Computed values

| Crystal | Space group | System | Method | Calculated smallest direct gap [eV] |
|---|---|---|---|---|
| barium lead oxide | Imma, #74 | -0.5% [100] uniaxial strain | HSE06@PBE | 0.504 |